Computed values

dried amorphous SiO2, with strained, exposed Si and 1.4 free OH per nm², surface O atom (bonded to 2 Si, and to Hf of the adsorbate; 0.5 Å below the adsorbate-free surface's top heavy atom) beside intact adsorbed HfCp2Cl2, coverage 0.69 per nm² / r²SCAN+rVV10 (remark: one small patch, and a learned potential made the glass; the surface is metastable, as it has a lower form) / d_min(O–Si) 1.70 Å / longest O–Si bond length 1.92 Å / length of the O-Hf bond to the adsorbed species 2.14 Å